DFT results

According to r2SCAN, CaCdCu$_4$O$_6$ (calcium cadmium copper oxide) (Pmm2) (-3% biaxial strain in the (100) plane) has a lowest optical phonon at the zone centre (negative if imaginary) of 85.17 cm⁻¹.
According to PET-OMAD-S (machine-learned potential), Y$_6$P$_3$TeS$_2$ (C2/m) (+3.38% shear strain between [100] and [010]) has a lowest optical phonon at the zone centre (negative if imaginary) of 99.75 cm⁻¹.
At the r2SCAN level, Rb2K2CdP2 (R-3m) shows a lowest optical phonon at the zone centre (negative if imaginary) of 44.38 cm⁻¹, a mean lattice thermal conductivity at 300 K of 0.828 W/(m K), a lattice thermal conductivity across the c axis at 300 K of 0.839 W/(m K), a lattice thermal conductivity along the c axis at 300 K of 0.805 W/(m K) and a mean lattice thermal conductivity at 300 K with a single isotope of each element of 0.831 W/(m K).
At the PET-OMat-S (machine-learned potential) level, LaFeF$_6$ (lanthanum iron fluoride) (Fm$\bar{3}$m) (+1.6% biaxial strain in the (110) plane) shows a lowest optical phonon at the zone centre (negative if imaginary) of 27.83 cm⁻¹.
At the HSE06 level, K5InO2S (P4/mmm) shows a lowest optical phonon at the zone centre (negative if imaginary) of -196.3 cm⁻¹.
According to r2SCAN, SrRu$_2$As$_2$ (strontium ruthenium arsenide) (I4/mmm) has a lowest optical phonon at the zone centre (negative if imaginary) of 92.79 cm⁻¹.
At the r2SCAN level, chalcopyrite MgSiAs$_2$ shows a lowest optical phonon at the zone centre (negative if imaginary) of 85.85 cm⁻¹.
At the optPBE-vdW level, the Mg-Ir compound MgIr$_3$ (Imm2) shows a lowest optical phonon at the zone centre (negative if imaginary) of 111.9 cm⁻¹.